Simulation summary

crystal, symmetry, case, method, result
antifluorite Na2Se, Fm-3m, -2% biaxial strain in the (110) plane, PBEsol on HSE06 bands+SOC, "one-third of the trace of the electron mobility tensor at 300 K 108.2 cm² V⁻¹ s⁻¹; mean electron mobility in the plane of strain at 300 K 108.8 cm² V⁻¹ s⁻¹; 300 K electron mobility, perpendicular to the plane of strain 106.8 cm² V⁻¹ s⁻¹"
AlInN2, R-3m, -, PBEsol on HSE06 bands+SOC, "one-third of the trace of the electron mobility tensor at 300 K 1082 cm² V⁻¹ s⁻¹; electron mobility (⊥ c, 300 K) 1027 cm² V⁻¹ s⁻¹; electron mobility along the c axis at 300 K 1193 cm² V⁻¹ s⁻¹; hole mobility at 300 K averaged over x, y and z 74.34 cm² V⁻¹ s⁻¹; μh in the basal plane at 300 K 52.51 cm² V⁻¹ s⁻¹; μh along c at 300 K 118.0 cm² V⁻¹ s⁻¹"